Simulation summary

| formula | symmetry | functional | result |
|---|---|---|---|
| intermetallic Ba₃Zn₁₁ | Immm, No. 71 | r2SCAN | resistivity–mean free path product along the worst axis 31.9 ×10⁻¹⁶ Ω m² |
| intermetallic Ta₅W₄Au | P4/mmm, No. 123 | r2SCAN | resistivity–mean free path product along the worst axis 18.4 ×10⁻¹⁶ Ω m² |
| cesium potassium rhenium sulfide CsKReS₄ | P2₁/m, No. 11 | r2SCAN+rVV10 | resistivity–mean free path product along the worst axis 239 ×10⁻¹⁶ Ω m²; spin polarization of the current 100 % |
| intermetallic MgHf₂Rh₂ | P4/mbm, No. 127 | r2SCAN | resistivity–mean free path product along the worst axis 22.4 ×10⁻¹⁶ Ω m² |
| CaTaRh | P4/nmm | r2SCAN | resistivity–mean free path product along the worst axis 91.1 ×10⁻¹⁶ Ω m² |
| BaRu2Sn2B | P4/mmm | r2SCAN | resistivity–mean free path product along the worst axis 27.8 ×10⁻¹⁶ Ω m² |
| intermetallic MgAg₆Zn₅ | Immm, No. 71 | r2SCAN | resistivity–mean free path product along the worst axis 10.6 ×10⁻¹⁶ Ω m² |
| intermetallic Ca₄AgAu₃ | Pmm2, No. 25 | r2SCAN | resistivity–mean free path product along the worst axis 19.9 ×10⁻¹⁶ Ω m² |
| intermetallic MgZrRh₂ | P4/mmm, No. 123 | r2SCAN | resistivity–mean free path product along the worst axis 29.5 ×10⁻¹⁶ Ω m² |
| CuNiSe3 | C2/m | r2SCAN | resistivity–mean free path product along the worst axis 58.5 ×10⁻¹⁶ Ω m² |
| calcium zirconium niobium nitride Ca₃Zr₂NbN₆ | C2/m, No. 12 | r2SCAN | resistivity–mean free path product along the worst axis 26.3 ×10⁻¹⁶ Ω m² |
| ScCuAu2 | Pmmn | r2SCAN | resistivity–mean free path product along the worst axis 17.0 ×10⁻¹⁶ Ω m² |